With r2SCAN+rVV10, we obtain for Ni<sub>3</sub>Sn<sub>4</sub>(20-1) on top of SnS(100) (remark: this method failed a lab check: work of separation) an interface separation energy of 0.843 J m-2.
Calculations on Na<sub>2</sub>S<sub>5</sub>(110) on top of cubic SrZrO<sub>3</sub>(110) with r2SCAN+rVV10 yield an interface separation energy of 0.566 J m-2, a shortest nearest-neighbour distance across the interface of 2.14 Å and an interfacial dipole shift of -0.925 eV.